Simulation summary

When a surface O atom (bonded to H and 3 Hf; donating an H bond to Cl; 1.2 Å below the adsorbate-free surface's top heavy atom) beside reacted WCl6 (split into Cl5W (on Hf and O) and Cl (on Hf)) on hydroxylated monoclinic HfO2(-111), with 2.3 terminal OH and 2.3 bridging OH per nm² (coverage 0.76 per nm²) is calculated with r2SCAN on r2SCAN+rVV10 geometries (remark: other products may be lower), the Bader charge of O (ground state) is -1.36 e and the Bader charge of O (with the core hole, counting its charge) is -0.89 e.

We ran r2SCAN on r2SCAN+rVV10 geometries on an O atom (bonded to H and P; donating an H bond to O) of intact adsorbed BuPO3H2 on a-SiO2 with F coverage of 4.1 nm⁻² (adsorbed at an areal density of 0.69/nm²) (remark: one small patch, and a learned potential made the glass; the surface is metastable, as it has a lower form) and found that its Bader charge of O (ground state) is -1.45 e, its Bader charge of O (with the core hole, counting its charge) is -0.85 e and its adsorbate's gain of Bader electrons with the core hole (which overstates the charge transfer) is 0.12.